non-crystalline Si$_3$N$_4$ with surface concentrations [NH$_2$] = 4.3 nm⁻² and [NH] = 4.3 nm⁻², etch step (*N)Si(OH)3 + H2O(g) → *NH + Si(OH)4(g) (H2O breaking the last Si-N back bond; once the site has reacted with 2 H2O), reacting Si initially has nearest neighbors O at 1.63, 1.64 and 1.64 Å and N at 1.71 Å and loses its bond to the one at 1.71 Å, 1.16 nm² cell | RPBE//r2SCAN+rVV10 (remark: r2SCAN+rVV10 missed its lab check on barriers; its edge-sharing tetrahedra may be unusually reactive; one patch of a glass that a learned potential made; one site of one small amorphous model; the surface is metastable, as it has a lower form) | activation energy from the adsorbed state 1.56 eV | E$_{TS}$ (relative to separated reactants) 1.43 eV | reverse barrier from the adsorbed products 1.42 eV
α-cristobalite SiO$_2$(101) surface with a single-silanol density of 4.9 nm⁻², reaction O-H* + Co(iPr-amd)2 → O-Co(iPr-amd)* + HiPr-amd (first ligand exchange; iPr-amd = N,N'-diisopropylacetamidinato), lateral cell area of 1.63 nm² | RPBE//r2SCAN+rVV10 (remark: r2SCAN+rVV10 missed its lab check on barriers; a spin crossing wasn't calculated; its electronic state is in doubt) | activation energy from the adsorbed state 0.49 eV
Ge(100)(2×1) with two F atoms per dimer (one on each Ge), etch step F2(g) → F (on a further Ge and a further Ge) + F (on the site's neighbour Ge), with the surface's Ge-Ge parted (the first reaction of F2 near the Ge-Ge back bond of (*Ge)2(*GeF)GeF), 1.28 nm² slab model | HSE06-D3(BJ)//r2SCAN+rVV10 (remark: r2SCAN+rVV10 missed its lab check on barriers; another bond may react more easily) | activation energy from the adsorbed state 0.10 eV | E$_{TS}$ (relative to separated reactants) 0.07 eV | E$_a$,rev 4.47 eV | E$_a$,overall (largest value of later-state energy minus earlier-state energy) 0.10 eV
clean Si(001)-2x1 surface whose first and second atomic layers are Ge, reaction SiH4(g) → SiH3* + H* (dissociative adsorption) at the two atoms of one dimer (bare Ge and bare Ge), lateral cell area of 2.36 nm² | RPBE//r2SCAN+rVV10 (remark: r2SCAN+rVV10 missed its lab check on barriers) | activation energy from the adsorbed state 0.69 eV
Si(100)-(2×1) passivated with one Cl per dimer atom (two per dimer), etch step (*Si)2SnCl2 + Cl(g) → (*Si)SnCl3 + *Si• (Cl• breaking the Sn-Si back bond, from the Sn side; once the site has reacted with 1 Cl2; Sn in place of the reacting Si atom), A = 1.18 nm² per surface cell | rev-vdW-DF2//r2SCAN+rVV10 (remark: r2SCAN+rVV10 missed its lab check on barriers; a structure isn't fully relaxed; includes the strain of a crowded layer; its electronic state is in doubt; semilocal DFT tends to lower or remove radicals' barriers) | E$_a$ from an intermediate 0.07 eV | reverse reaction barrier 1.19 eV | overall barrier height, max(E$_j$ − E$_i$) for state j after state i 0.07 eV